{"compound": "La7Rh5", "space_group": "C2/m, No. 12", "method": "DFT-PBEsol", "logarithmic mean energy of the phonons that couple [meV]": 7.0, "London penetration depth without defects [nm]": 87, "coherence length without defects [nm]": 630, "product of λ and the phonons' mean square energy [meV²]": 39}
{"compound": "gamma-calcium orthosilicate", "space_group": "Pnma, No. 62", "method": "DFT (r2SCAN)", "lattice thermal conductivity along b at 300 K by the Boltzmann equation in r2SCAN [W/(m K)]": 8.11, "lattice thermal conductivity along c at 300 K by the Boltzmann equation in r2SCAN [W/(m K)]": 8.93, "free path beyond which half of the heat is carried at 300 K by the Boltzmann equation in r2SCAN [nm]": 30.8, "mean lattice thermal conductivity with one isotope of each element at 300 K by the Boltzmann equation in r2SCAN [W/(m K)]": 7.55, "share of the heat-carrying phonons' scattering that is by four-phonon collisions at 300 K by the Boltzmann equation in r2SCAN [%]": 4.2, "lattice thermal conductivity in r2SCAN at 300 K in the best direction [W/(m K)]": 8.93}
{"compound": "Li4Fe2Si3O10", "space_group": "C2/c, No. 15", "method": "r²SCAN+U, with HSE06's ε∞", "highest vibration at Γ, with the longitudinal shift [cm⁻¹]": 1090}
{"compound": "Mg3MoO6", "space_group": "R3, No. 146", "method": "r²SCAN+rVV10", "least principal strain coefficient in a field along the polar axis [pC/N]": 0.9, "largest coupling of a shear thickness vibration [%]": 12.1, "largest transverse coefficient e31,f of a clamped film [C/m²]": 1.24, "largest harvesting figure e31,f²/ε [GPa]": 10.1}
{"compound": "Ag2CdSnSe2S2", "space_group": "C2", "method": "DFT (r2SCAN)", "density [g/cm³]": 5.30, "energy above competing phases [meV/atom]": 4, "cohesive energy [eV/atom]": 3.06}
{"compound": "TiCo4Ga3", "space_group": "R-3m", "method": "DFT (r2SCAN)", "largest atomic moment [μB]": 1.02, "magnetisation [T]": 0.00, "size of the spin polarisation at Fermi level [%]": 0.00, "lead of parallel spins over the best other order [meV per magnetic atom]": -33}
{"compound": "SrP", "space_group": "P-62m", "method": "HSE06+D3", "net magnetic moment [μB per atom]": 0.0}
{"compound": "Y2SnSe", "space_group": "I41/amd", "method": "DFT (r2SCAN)", "formation energy [eV per atom]": -1.5}